Calculated properties

When Ta4W in R-3m, No. 166 (under uniaxial strain of -1.5% in the [11-20] direction) is calculated with MACE-MPA-0 (machine-learned potential) (remark: without LO-TO splitting), the highest optical phonon frequency at Γ is 157 cm⁻¹.